DFT results

Compound & Space group & Theory & Remark & Energy of mixing from Mg2GeSiN4 and Mg2SnSiN4 in the Pc structure [meV/atom] \\
\hline
GeMg$_{4}$N$_{8}$Si$_{2}$Sn & P1, no. 1 & LDA & doubtful: it includes the strain energy of another functional's geometry & 7.969 \\